Computed values

decomposition of surface-bound RuCl4 to surface-bound RuCl3 and Cl on Ru(0001) already carrying 5.9 Cl adatoms per nm², 1.02 nm² cell
functional: optB88-vdW//rev-vdW-DF2
remark: the same calculation in rev-vdW-DF2 missed its lab check on clean surfaces' barriers; the barrier may be too high, as the path starts above the reactants' lowest state; only an estimate, as no saddle converged
ΔEa,app (covered − clean), with gas-phase reference states: 3.37 eV

Si2 Ti1 in Fddd, No. 70, suspended (010)-oriented film, 1.24 nm in thickness,, with a the shortest axis and c the longest, 18 atomic layers, both faces Si-terminated and cut 0.72 Å above the next Ti layer, with 4.9 N atoms/nm² adsorbed in an ordered layer on the top face
functional: RPBE on rescaled r²SCAN geometries
remark: partly reconstructed from the ideal cut
Fermi-level DOS normalized per conductor atom: 0.387 states/(eV atom)

Hf1 O2 in Pca2_1, No. 29, vacancy–Sr defect pair (V_O–Sr_Hf), charge +1, spin 1/2, on the O site with 3 Hf at a mean 2.10 Å, about C1 symmetry, nucleus: O with 3 Hf at 2.12 to 2.16 Å and 1 Sr at 2.72 Å, 2.66 Å from the atom with the most spin
functional: DD-PBE0 on HSE06 geometries
remark: this charge is never the stable one; the electron may be partly the host's own; the sign means little, as η is near 1
¹⁷O CQ: 1.65 MHz

an extra Co atom in amorphous Al2SiO5, mean over cells' lowest sites
functional: r2SCAN
remark: not checked against measurements; a learned potential made the glass; charge or spin leaves the guest in some cells; inside a band
(2+/3+) level relative to the valence band maximum: -0.48 eV

Mo1 Si2 in I4/mmm, No. 139, suspended (110)-oriented film, 2.27 nm in thickness,, 10 atomic layers, 300 K, current along [1-1-1]
functional: RPBE on rescaled r²SCAN geometries
remark: not checked against measurements
width-normalised ballistic conductance for a chemical potential shift of -0.2 eV: 5.91 G₀/nm
width-normalised ballistic conductance for a chemical potential shift of -0.1 eV: 5.61 G₀/nm
width-normalised ballistic conductance for a chemical potential shift of +0.1 eV: 8.28 G₀/nm
width-normalised ballistic conductance for a chemical potential shift of +0.2 eV: 7.72 G₀/nm

H-terminated Si(100)-(2×1) with one H per dimer atom, reaction Si-H* + Sb(OEt)3 → Si-Sb(OEt)2* + EtOH (ligand exchange on a hydrogen-ended surface), 1.18 nm² cell
functional: r²SCAN+rVV10
d(H–O) at the TS (bond formed): 1.11 Å
d(Sb–Si) at the TS (bond formed): 3.66 Å
d(Si–H) at the TS (bond cleaved): 1.96 Å
d(Sb–O) at the TS (bond cleaved): 2.12 Å
lower bound on the imaginary frequency of the transition state: 132 1/cm

a-GaZnO (Ga:Zn = 1:5), Zn atom (neighbours O at 1.93, 1.94 and 1.95 Å; H at 1.68 Å; nearest metal Ga at 2.82 Å; 1.68 Å from the defect) at an O vacancy with one H 2.1 Å away (charge -1; as H on metal; the missing O was bonded to 1 Ga and 2 Zn; the metals nearest to the vacant site are Ga at 1.4 Å, Zn at 1.7 Å, Zn at 1.7 Å, Zn at 2.9 Å and Ga at 3.2 Å)
functional: LAK ΔSCF on r²SCAN geometries
remark: not checked against measurements; a learned potential made the glass; metals trap two of the electrons, and in HSE06 such forms are almost never as stable as charge +1; without the cell's charged background, about 0.2 eV higher per unit of positive charge
Zn 2p core-level binding energy shift relative to the Zn average in the defect-free film: -0.30 eV

reaction Ta((CH3)3CN)(N(CH3)2)2(NH2)* + H* → Ta((CH3)3CN)(N(CH3)2)(NH2)* + HN(CH3)2* on N-terminated ε-TaN(10-11)
functional: r²SCAN+rVV10//rev-vdW-DF2
remark: the same calculation in rev-vdW-DF2 missed its lab check
reaction barrier referenced to the separately adsorbed reactants: 2.07 eV

one boron atom introduced into the amorphous Ta4N5 structure, in one cell, at the most stable site, with nearby atoms N 1.45, N 1.49, N 1.50, Ta 2.61, Ta 2.71, Ta 2.97, Ta 2.99 Å away, without zero-point energy
functional: RPBE on rescaled r²SCAN geometries
remark: not checked against measurements; a most stable site has a host atom moved to another place, and a lower one may have been missed; a learned potential made the glass
solution energy at the most stable site per atom, relative to α-rhombohedral B: -0.31 eV

Y2Si2O7 in non-crystalline form, reaction Y-O + NH3 → Y-NH2 + H-O of one molecule with one Y-O bond, at one 2.3 Å bond picked as typical, with the attacked Y bonded to 7 O, and the leaving O to 4 Y at angles of 98°, 105° and 125° to the bond
functional: transition-state theory on r²SCAN+rVV10
remark: not checked against measurements; a learned potential made the glass; other bonds change too; may be several orders of magnitude too high; the search is unsure in glasses with a metal; the attacked bond doesn't fully break; no tunnelling or back reaction
log10 rate coefficient (s⁻¹, molecule already at the bond, 25 °C): -32.2
log10 of the number of reactions per bond per second at 25 °C when equilibrated with the gas at 1 bar: -36.1

a-In–Ga–Zn–O with cation ratio In:Ga:Zn = 1:3:6, O atom (bonded to 2 Ga and 1 Zn; 2.41 Å from the defect) at interstitial H (charge -1; as H on metal; nearest metals Zn at 1.7 Å, Ga at 1.9 Å, Zn at 2.1 Å, Ga at 2.4 Å and Zn at 2.9 Å)
functional: r2SCAN
remark: not checked against measurements; a learned potential made the glass; usually not the lowest form at this charge; without the cell's charged background, about 0.2 eV higher per unit of positive charge; with the core hole its sign may differ
initial-state O 1s core-level shift (CLS) from the mean O binding energy in the defect-free film: 0.05 eV
O 1s BE shift (initial state only, same atom, defective minus pristine): -0.33 eV

zinc-blende Si0.5Ge0.5, substitutional Ag impurity at the Si site (Ag_Si), an ordered alloy, charge -1, spin 1, about C3v symmetry, nucleus: Ge with 4 Si at 2.39 to 2.40 Å, 6.12 Å from the atom with the most spin, mean of 3 alike
functional: DD-PBE0 on HSE06 geometries
remark: the ground state is unsure
Voronoi spin population of the atom: 0.021 electrons

gaseous SiMe2Cl, name: chlorodimethylsilicon
functional: G0W0@ωB97X-D3(BJ)//ωB97X-D3(BJ)
remark: not checked against measurements
binding energy of occupied level 13, counted from the highest, with levels of like energy grouped: 25.0 eV

β-Si3N4(0001) surface with 6.0 F atoms and 6.0 NH groups per nm², etch step (*N)2(*NH)SiF + CF4(g) → (*N)2SiF2 + *NH(CF3) (CF4 breaking the Si-N back bond (to *NH)), 1.50 nm² cell
functional: HSE06-D3(BJ)//r²SCAN+rVV10
remark: one edge is a state of the slab's back
calculated pre-reaction bandgap of the thin slab with surface states: 4.98 eV
highest occupied level of the slab relative to the vacuum level before reaction: -6.93 eV
E_LUMO (slab, before reaction, vs. vacuum): -1.95 eV
calculated bandgap of the thin slab with surface states in the adsorbed-product configuration: 4.99 eV

N dangling bond backed by three Ga, with the N replaced by O, near the HfO2/GaN(0001) interface, 1.2 Å into the GaN from interface 2, the N face, (000-1), of GaN against HfO2
functional: r2SCAN
remark: one site in one model; not checked against measurements
ΔE of passivation with O2 and N2 molecular references at EF = E_midgap(GaN), negative = exothermic: -3.48 eV

H-elimination step cyclo[CH(SiH)CHCHCHCH]* → cyclo[CH(Si)CHCHCHCH]* + H* on a Ti5Si3(0001) slab with Si/Ti termination
functional: rev-vdW-DF2
remark: not checked against measurements; the program warned about an electronic state
reaction energy at infinite separation of the adsorbed species: -0.84 eV

aqueous reaction H15FSi10 (SMILES F[Si]12[SiH2][SiH]3[SiH2][SiH]([SiH2][SiH]([SiH2]3)[SiH2]1)[SiH2]2) + HOCl → HCl + H15FOSi10 (SMILES F[Si]12O[SiH2][SiH]3[SiH2][SiH]([SiH2][SiH]([SiH2]3)[SiH2]1)[SiH2]2), undissociated molecules at 1 mol/L in pure water, no explicit solvent
functional: PBE0-D3(BJ)/SMD//B3LYP-D4
remark: checked against only a few measurements
reaction free energy at 25 °C: -390.0 kJ mol⁻¹

wurtzite-type Al0.67Sc0.33N(0001) capacitor with Ti-terminated TiN(111) electrodes at zero bias, 8 cation planes thick, ordered alloy with zigzag chains of the rarer cation, rock-salt TiN strained to fit the film, abrupt single-domain model, polarized from bottom to top, with one added H atom in the layer of cation plane 3 from the bottom, one per 55 Å², neutral cell
functional: RPBE on r²SCAN+rVV10 geometries
remark: not checked against measurements; the electrode is strained by up to 5.6%
E_f of the added H vs. H2 at 0 K (uncorrected): 1.65 eV

Rh in Fm-3m, step along [010] on the (100) surface, unreconstructed, one layer high
functional: PBEsol
remark: not checked against measurements; not resolved from the numerical error
step interaction parameter A (E_int/L = A/w² for step length L and terrace width w): 98 meV Å

w-Zn0.67Mg0.33O with Li at 8.33% of the metal sites and charge-balancing vacancies at 4.17% of the O sites, stress-free, one quasi-random Zn28Mg16Li4O46 cell, uniform polarization reversal through the layered hexagonal structure
functional: LDA
remark: the same calculation in r2SCAN+rVV10 missed its lab check; real films switch at far lower fields
Ec,int from the path's maximum slope, forward direction: 10.6 MV/cm
ideal coercive field from the steepest point of the switching energy profile, backward: 8.5 MV/cm

rhombohedral YOF, substitutional Br impurity at the O site (Br_O)
functional: HSE06
remark: the carriers may be the host's own; this method missed its lab check on levels
zero-phonon transition energy for hole capture by the q = 0 defect: 5.57 eV
relaxation energy for hole capture in charge state 0: 1.21 eV
average phonon energy for hole capture in charge state 0: 58 meV
lower limit of the Huang-Rhys parameter for hole capture at q = 0: 20.8
classical activation barrier to radiationless hole capture at a centre of charge 0: 3.94 eV
photoluminescence peak energy for radiative recombination of a valence-band hole with the defect in charge state 0: 4.36 eV

amorphous As2Se3, reaction As-As + HF → As-F + H-As of one molecule with one As-As bond, at one 2.55 Å bond picked for a low transition state, with the attacked As bonded to 2 Se and 1 As, and the leaving As to 2 Se and 1 As at angles of 101° and 103° to the bond
functional: r²SCAN on r²SCAN+rVV10 geometries
remark: the same calculation in r2SCAN+rVV10 missed its lab check on reaction energies; a learned potential made the glass
product-state energy with the free molecule plus empty glass as the zero of energy (negative = more stable): 0.21 eV

a-In–Ga–Zn–O with cation ratio In:Ga:Zn = 3:1:1, O atom (bonded to 2 In, 1 Ga and 1 Zn; 3.08 Å from the defect) at interstitial H (charge -1; as a hydroxyl; nearest metals In at 2.3 Å, Zn at 2.3 Å, Zn at 2.6 Å, In at 2.7 Å and In at 2.8 Å)
functional: HSE06 on r²SCAN geometries
remark: such values missed their lab check; a learned potential made the glass; it may ionize in a larger cell; metals trap two of the electrons, and in HSE06 such forms are almost never as stable as charge +1
¹⁷O QCC (C_Q): -2.54 MHz

NiI2_ads → NiI_ads + I_ads on aluminum-terminated Ni2Al3(10-11)
functional: RPBE//rev-vdW-DF2
remark: this method puts whole depositions too far uphill
reaction energy at infinite separation of the adsorbed species: -0.14 eV

interstitial fluorine in amorphous indium gallium zinc oxide (In:Ga:Zn = 4:2:3), mean over sites
functional: HSE06 (relaxed in HSE06) + transition-state theory with r²SCAN prefactors
remark: a learned potential made the glass; not checked against measurements; a lower hop is often missed; one hop doesn't show how mobile it is
log10 k_hop for F relocating by its lowest-barrier hop, k in s⁻¹, q = -1, 100 °C: -3.9
log10 k_hop for F relocating by its lowest-barrier hop, k in s⁻¹, q = -1, 250 °C: 0.9
log10 k_hop for F relocating by its lowest-barrier hop, k in s⁻¹, q = -1, 400 °C: 3.6

reaction Hf(NH3)Cp2* → Hf(NH3)(Cp)* + (Cp)* on Hf/N-terminated HfN(100)
functional: harmonic transition-state theory on RPBE//rev-vdW-DF2
remark: the barrier may be far too high, as the path may not begin at the reactant's lowest pose
decadic logarithm of the forward rate coefficient in s⁻¹ at 200 °C: 11.0
decadic logarithm of the forward rate coefficient in s⁻¹ at 300 °C: 11.7
decadic logarithm of the forward rate coefficient in s⁻¹ at 400 °C: 12.2
common logarithm of the rate constant of the back reaction in s⁻¹ per site, at 300 °C and unit coverages: 6.3

reaction AlH(CH3)2* → Al(CH3)2* + H* on Al-terminated RuAl(100) precovered with 1.9 tmm per nm², 1.07 nm² cell, tmm: trimethylenemethane
functional: harmonic transition-state theory on RPBE//rev-vdW-DF2
decadic logarithm of the forward rate coefficient in s⁻¹ at 200 °C: -1.5
decadic logarithm of the forward rate coefficient in s⁻¹ at 300 °C: 1.1
decadic logarithm of the forward rate coefficient in s⁻¹ at 400 °C: 3.0
common logarithm of the rate constant of the back reaction in s⁻¹ per site, at 300 °C and unit coverages: 8.2
log10 of the reactive sticking coefficient at 300 °C, neglecting site blocking by the layer: -9.4

zinc-blende GaAs in F-43m, No. 216, substitutional Au impurity at the Ga site (Au_Ga), in its lowest form at each charge
functional: DD-r²SCAN
(2−/1−) level relative to the valence band maximum: 0.76 eV
pressure derivative of the (-1/-2) level position above the valence-band maximum: 12 meV/GPa
∂(E_CBM − ε(-1/-2))/∂P: 102 meV/GPa

a regular Si-Si bond with added 2 H near the interface of SiO2 on relaxed Si0.5Ge0.5(001), 0.7 Å into the Si0.5Ge0.5 from interface 2
functional: HSE06
remark: one site in one model; not checked against measurements
binding energy (positive if bound) relative to 2 separate atoms of interstitial H 8.6 Å into the Si0.5Ge0.5 (Fermi level at the VBM of Si0.5Ge0.5): 2.24 eV
binding energy (positive if bound) relative to 2 separate atoms of interstitial H 8.6 Å into the Si0.5Ge0.5 (Fermi level at mid-gap of Si0.5Ge0.5): 2.79 eV
binding energy (positive if bound) relative to 2 separate atoms of interstitial H 8.6 Å into the Si0.5Ge0.5 (Fermi level at the CBM of Si0.5Ge0.5): 1.86 eV

Si diffusion into the Al-terminated θ-CuAl2(001) surface, 1.4 Si atoms/nm², from its most stable site on the surface to that 2.15 to 5 Å deep
functional: rev-vdW-DF2
remark: not checked against measurements; rough, as the saddle is mainly a motion of other atoms; the saddle leads to a state with a displaced host atom
ΔE_ZPE (transition state minus initial state): -0.01 eV
rate prefactor ν at 300 °C: 3.5e+12 s⁻¹

the aqueous cleavage of the Si-C bond of SiF3-CH2CH2SiH3 (a cluster model of SiC or SiCO) by OH⁻, 3 further explicit waters, etchant at 1 mol/L, associative path
functional: PBE0-D3(BJ)/SMD//B3LYP-D4
remark: this method missed its lab check
maximum Gibbs energy rise from the reactants or any minimum to a later transition state at 25 °C: 138.0 kJ mol⁻¹
log10 of the per-bond transition state theory rate in s⁻¹ at 25 °C in 1 M etchant: -11.4

reaction SiH2Cl2* → SiHCl2* + H* on Si-terminated IrSi(011) (axes b < a < c) precovered with 4.4 PF3 per nm², 1.57 nm² cell
functional: rev-vdW-DF2
remark: this method missed its lab check on clean surfaces' barriers
Ea from the adsorbed reactant: 0.60 eV
Ea of the reverse step, with the products adsorbed apart as the reference: 0.84 eV
TS energy vs. gas-phase reactant: 0.29 eV
ΔEa,app (covered − clean), with gas-phase reference states: 0.70 eV